Calculated properties

- ordered NaAgCl$_{1.5}$Br$_{0.5}$ (P4/mmm): HSE06 (remark: doubtful: it includes the strain energy of another functional's geometry) ΔE$_{mix}$ vs. Pm-3m Na$_4$Cl$_3$Br and Pm-3m Ag$_4$Cl$_3$Br 3.293 meV/atom